Simulation summary

Q: What does rMS-RPBEl give for a Sn<sub>2</sub>AgPdLa(1 0 0) slab (P4/nmm, no. 129) (t<sub>film</sub> = 6.8 Å) (remark: doubtful: it includes the strain energy of another functional's geometry)?
A: The surface energy is 0.98 J/m².

Q: What does HSE06 give for a Tl<sub>3</sub>Ca(3 1 1) slab (Pm-3m, no. 221) (t<sub>film</sub> = 8.6 Å)?
A: The work function is 3.23 eV.

Q: What does SevenNet-l3i5 (machine-learned potential) give for Nb<sub>2</sub>Ta<sub>5</sub> (I4/mmm, no. 139)?
A: The lowest optical phonon at the zone centre (negative if imaginary) is 41.50 cm⁻¹.

Q: What does HSE06 give for the (010) surface of TeSe (P212121) (6.6 Å film) (remark: doubtful: this k-mesh is coarse for a metal)?
A: The electron affinity is 3.98 eV.

Q: What does r2SCAN give for manganese on the zinc site (MnZn) in ZnCd<sub>3</sub>S<sub>3</sub>Te (P3m1, no. 156) (1-in-4 replacement)?
A: The net spin moment of the cell is 5 μB and the largest spin moment on one atom is 4.428 μB.

Task: estimate the r2SCAN result for SnS<sub>2</sub> (Fd-3m, no. 227).
Answer: volume 23.6 Å³ per atom

Q: What does r2SCAN give for Pb<sub>3</sub>SrNaB<sub>3</sub>N<sub>6</sub> (R-3m, no. 166)?
A: The energy of formation is -0.45 eV per atom.

Q: What does HSE06 give for WFe5Al4 (P4/mmm)?
A: The calculated band gap is 0.00 eV.

Task: estimate the MACE-MPA-0 (machine-learned potential) result for Lu<sub>2</sub>Sr<sub>3</sub>O<sub>5</sub>Te (P4/mmm, no. 123).
Answer: volume 19.2 Å³ per atom

Task: estimate the r²SCAN+rVV10 result for a 2D sheet of Sn<sub>2</sub>MnO<sub>2</sub>Cl<sub>2</sub> (C2/m, no. 12) (1 layer thick) (remark: not the ground state).
Answer: mean distance to the nearest neighbour 2.248 Å, height between the outermost atoms 3.556 Å, lattice constant a 3.576 Å and lattice constant b 12.03 Å

Task: estimate the AM05 result for a neutral carbon interstitial defect (C<sub>i</sub>) in NbZrGe<sub>2</sub>Sb<sub>2</sub> (P4mm, no. 99) (24-atom simulation cell, with respect to the elemental phases) (remark: doubtful: it includes the strain energy of another functional's geometry).
Answer: defect formation energy 2.32 eV

Task: estimate the HSE06 result for a neutral vacancy on the arsenic sublattice (VAs) (site 1 of 3) in La<sub>4</sub>As<sub>3</sub>Se (P2/c, no. 13) (32-atom supercell).
Answer: density of states within about 0.4 eV of the Fermi level 0.290 states/eV per atom

Q: What does PBEsol give for the (11-20) surface of Zr2GaC (R3m) (8.2 Å film)?
A: The work function is 2.86 eV.

Task: estimate the GAM result for indium on the cadmium site (InCd) in Zn<sub>3</sub>CdS<sub>2</sub>Se<sub>2</sub> (Cm, no. 8) (1-in-4 replacement) (remark: doubtful: it includes the strain energy of another functional's geometry).
Answer: substitution energy 1.22 eV

Task: estimate the vdW-DF-cx result for sulfur on the tellurium site (STe) in InAgSeTe (R3m, no. 160) (1-in-7 replacement).
Answer: density of states within about 0.4 eV of the Fermi level 0.265 states/eV per atom

Q: What does r²SCAN-L give for a (110) slab of GaNiTa (ca. 12 Å thick)?
A: The calculated band gap is 0.00 eV.

Task: estimate the HSE06 result for a CeSi(0 1 0) slab (Pnma, no. 62) (t<sub>film</sub> = 3.8 Å).
Answer: largest spin moment on one atom 1.000 μB

Q: What does MS1 give for a neutral vacancy on the aluminum sublattice (VAl) in AlGaTi<sub>4</sub>N<sub>2</sub> (P-6m2, no. 187) (32-atom supercell)?
A: The density of states within about 0.4 eV of the Fermi level is 0.487 states/eV per atom.

Q: What does r2SCAN give for a neutral niobium-on-zirconium antisite (NbZr) (site 4 of 4) in NbTiZr<sub>4</sub>N<sub>6</sub> (P3m1, no. 156) (48-atom supercell) (remark: doubtful: the cells may differ in a second way, such as a distortion that only some of them made, so their differences needn't come from the stated change)?
A: The largest shift of a host atom is 0.139 Å.

Task: estimate the SCAN+rVV10 result for a neutral vacancy on the arsenic sublattice (VAs) in AsP (P3m1, no. 156) (36-atom supercell).
Answer: density of states within about 0.4 eV of the Fermi level 0.203 states/eV per atom

Q: What does PBEsol give for palladium on the platinum site (PdPt) in Cu<sub>4</sub>PtTi (F-43m, no. 216) (12.5% Pd-doped)?
A: The density of states within about 0.4 eV of the Fermi level is 0.510 states/eV per atom.

Q: What does r2SCAN give for an AlMg<sub>4</sub>Ca<sub>5</sub>(1 1 0) slab (P4/mmm, no. 123) (t<sub>film</sub> = 8.2 Å)?
A: The mean distance to the nearest neighbour is 3.317 Å, the distance between the film's outermost nuclei is 5.611 Å and the shortest distance between two atoms is 3.203 Å.

Task: estimate the r2SCAN result for Zn<sub>2</sub>AuBaSi (I4mm, no. 107).
Answer: lattice constant a 4.425 Å, lattice constant c 10.93 Å, density 7.653 g/cm³, mean distance to the nearest neighbour 2.747 Å and shortest distance between two atoms 2.574 Å

Q: What does PBEsol give for In<sub>7</sub>Au<sub>2</sub>Ba<sub>3</sub> (R-3m, no. 166)?
A: The bulk modulus is 48 GPa.

Q: What does HISS give for a ZnLi<sub>2</sub>SiS<sub>4</sub>(1 0 0) slab (I-4, no. 82) (t<sub>film</sub> = 11.1 Å)?
A: The ionization potential is 7.46 eV.

Task: estimate the TASK result for a GaAu<sub>4</sub>Hf(1 0 0) slab (Cmmm, no. 65) (t<sub>film</sub> = 7.3 Å).
Answer: density of states within about 0.2 eV of the Fermi level 0.400 states/eV per atom

Q: What does r2SCAN give for Al<sub>2</sub>Ga<sub>2</sub>P<sub>3</sub>As (P3m1, no. 156)?
A: The lattice constant a is 3.890 Å and the lattice constant c is 12.81 Å.

Q: What does MVS give for a neutral carbon interstitial defect (C<sub>i</sub>) in RhBa<sub>2</sub> (P-3m1, no. 164) (36-atom supercell)?
A: The density of states within about 0.4 eV of the Fermi level is 0.639 states/eV per atom.

Task: estimate the HSE06 result for cesium on the barium site (CsBa) (site 1 of 2) in InBa<sub>3</sub>Sb<sub>2</sub>O<sub>9</sub> (P-3m1, no. 164) (16.7% Cs-doped).
Answer: density of states within about 0.4 eV of the Fermi level 0.032 states/eV per atom

Task: estimate the r2SCAN result for InSn5O3F3Br3 (P1) (far pair) (remark: doubtful: it includes the strain energy of another functional's geometry).
Answer: interaction energy of the pair (negative for attraction) -0.615 eV

Task: estimate the SevenNet-0 (machine-learned potential) result for MgCr5Te3Se5 (Cm).
Answer: shear modulus (Hill average) 25.53 GPa, Young's modulus (Hill average) 66.94 GPa, highest zone-centre vibration of the computed cell 299.1 cm⁻¹, Poisson's ratio (Hill average) 0.311, longitudinal speed of sound in a polycrystal 4.089 km/s and transverse speed of sound in a polycrystal 2.142 km/s

Task: estimate the HSEsol result for a Ni<sub>8</sub>Pt(1 0 0) slab (I4/mmm, no. 139) (t<sub>film</sub> = 7.5 Å) (remark: doubtful: it includes the strain energy of another functional's geometry).
Answer: surface energy 1.84 J/m²